Within ωB97X-D3(BJ), gaseous GeMe4 (name: tetramethylgermane) is found to have a distance from central Ge to ligand C of 1.954 Å, a minimum C-Ge-C angle of 109 deg and a largest angle subtended at Ge by two C atoms of 110 deg.

Within ωB97X-D3(BJ), gaseous GeMe2Br2⁻ (doublet, anion of: dibromodimethylgermane) is found to have a distance from central Ge to ligand C of 1.975 Å, a distance from central Ge to ligand Br of 2.584 Å, a ∠Br–Ge–Br of 157 deg, a Br–Ge–C interatomic angle of 97 deg and a ∠C–Ge–C of 107 deg.

Within ωB97X-D3(BJ), gaseous Ge(vinyl)3⁻ (singlet, anion of: trivinylgermanium) is found to have a distance from central Ge to ligand C of 2.010 Å, a minimum C-Ge-C angle of 95 deg and a largest angle subtended at Ge by two C atoms of 97 deg.

gaseous Ge(CH2tBu)Cl3⁻ (doublet, anion of: trichloro(neopentyl)germane) was studied in ωB97X-D3(BJ), where its distance from central Ge to ligand C equals 1.985 Å, its center-to-ligand d_min(Ge–Cl) equals 2.225 Å, its max. central atom-ligand distance d(Ge-Cl) equals 2.390 Å, its θ_min(C–Ge–Cl) equals 99 deg, its θ_max(C–Ge–Cl) equals 100 deg and its minimum Cl-Ge-Cl angle equals 97 deg.

gaseous GeMe(NH2)3 was studied in PBE0-D3(BJ), where its coordination bond length Ge-C, central atom to ligand equals 1.938 Å, its shortest Ge-N bond in the coordination sphere of the central atom equals 1.825 Å, its maximum Ge-N distance between the central atom and its ligands equals 1.836 Å, its intrinsic atomic orbital (IAO) charge of the central Ge atom equals 1.31 e and its central-atom Ge charge from Bader charge analysis equals 2.06 e.

gaseous Ge(CF3)⁺ (singlet, rearranged, cation of: (trifluoromethyl)germanium) was studied in ωB97X-D3(BJ), where its Ge–C interatomic distance equals 2.366 Å.

gaseous GeMe3Br was studied in PBE0-D3(BJ), where its coordination bond length Ge-C, central atom to ligand equals 1.939 Å, its coordination bond length Ge-Br, central atom to ligand equals 2.337 Å, its intrinsic atomic orbital (IAO) charge of the central Ge atom equals 1.00 e and its central-atom Ge charge from Bader charge analysis equals 1.61 e.

gaseous GeMe2 was studied in PBE0-D3(BJ) (remark: a structure keeps a stray imaginary mode), where its coordination bond length Ge-C, central atom to ligand equals 1.991 Å, its intrinsic atomic orbital (IAO) charge of the central Ge atom equals 0.53 e and its central-atom Ge charge from Bader charge analysis equals 0.86 e.

Within ωB97X-D3(BJ), gaseous GeMe(NH2)2 (name: diamido(methyl)germanium) is found to have a Ge–C interatomic distance of 1.967 Å, a distance from central Ge to ligand N of 1.851 Å, a θ_min(C–Ge–N) of 106 deg, a θ_max(C–Ge–N) of 109 deg and a ∠N–Ge–N of 103 deg.

Within ωB97X-D3(BJ), gaseous GeMe2Br⁻ (singlet, anion of: bromodimethylgermanium) is found to have a distance from central Ge to ligand C of 2.025 Å, a Ge–Br interatomic distance of 2.526 Å, a Br–Ge–C interatomic angle of 94 deg and a ∠C–Ge–C of 95 deg.

Within PBE0-D3(BJ), gaseous GePh4 is found to have a coordination bond length Ge-C, central atom to ligand of 1.944 Å, an intrinsic atomic orbital (IAO) charge of the central Ge atom of 0.92 e and a central-atom Ge charge from Bader charge analysis of 1.63 e.

gaseous GeMe3(dmae) (name: (2-dimethylaminoethoxy)trimethylgermane) was studied in ωB97X-D3(BJ), where its distance from central Ge to ligand C equals 1.946 Å, its Ge–O interatomic distance equals 1.797 Å, its Ge–N interatomic distance equals 3.374 Å, its minimum C-Ge-C angle equals 110 deg, its largest angle subtended at Ge by two C atoms equals 113 deg and its θ_min(C–Ge–N) equals 74 deg.

gaseous GeMeBr2 (name: dibromo(methyl)germanium) was studied in ωB97X-D3(BJ), where its Ge–C interatomic distance equals 1.957 Å, its distance from central Ge to ligand Br equals 2.306 Å, its ∠Br–Ge–Br equals 108 deg and its Br–Ge–C interatomic angle equals 108 deg.